When a neutral vacant aluminum site (Va$_{\mathrm{Al}}$) in Al$_{4}$CuRh in I422, tetragonal (24-atom supercell, referenced to the pure elements) is calculated with PET-OMat-S (machine-learned potential), the defect formation energy is 1.41 eV.
When ScGeBiTe$_{4}$ in R3m, rhombohedral is calculated with DFT-LDA, the lowest optical phonon at the zone centre (negative if imaginary) is 33.21 cm⁻¹.
When zirconium on the hafnium site (Zr$_{\mathrm{Hf}}$) in cubic Laves phase Zn$_{2}$Hf (on 1 of 8 sublattice sites) is calculated with PET-OMat-S (machine-learned potential), the substitution energy is -0.24 eV.
We ran HSE03 on a freestanding sheet of GeBi$_{2}$Te$_{4}$ in R-3m, rhombohedral (1L nanosheet) and found that its ionization potential is 5.45 eV.
We ran PBE+D3 on the (110) face of Sn$_{4}$Cu in Ccce, orthorhombic (5.6-Å-thick slab) (remark: doubtful: it includes the strain energy of another functional's geometry) and found that its surface energy is 0.58 J/m².
We ran optB88-vdW on the (010) face of ordered Mg$_{0.5}$Zn$_{0.5}$O in Cm, monoclinic (5.0-Å-thick slab) (remark: doubtful: it includes the strain energy of another functional's geometry) and found that its surface energy is 1.54 J/m².
We ran RPBE on the (010) face of ordered Hf$_{0.5}$Ti$_{0.5}$Si in Pmc2$_{1}$, orthorhombic (5.1-Å-thick slab) and found that its work function is 3.77 eV.
When antimony on the sulfur site (Sb$_{\mathrm{S}}$) (site 1 of 2) in molybdenum sulfoselenide (MoSeS) in P-3m1, trigonal (on 1 of 12 sublattice sites) is calculated with DFT-LDA, the substitution energy is 2.52 eV.